Formula & Symmetry & Case & Theory & Remark & Result \\
\hline
CuIn2PS2 & No. 8 & - & r²SCAN & no self-trapped carrier was found & self-trapping energy E_ST of a hole 0.00 eV \\
Nb2Sb4O11 & No. 2 & - & r²SCAN & - & enthalpy of formation -2.0 eV/atom \\
Rb3TlO3 & P21/c & - & r²SCAN & - & modulus of elasticity in shear 10 GPa; E-modulus 28 GPa \\
GeAsSe & No. 52 & Cl_i & r²SCAN+rVV10, against HSE06's band edges & - & donor ionization energy ΔE_D from the conduction band edge 0.95 eV; defect acceptor level above the valence band edge 1.31 eV; depth of the deepest CTL from the closest band edge 0.95 eV \\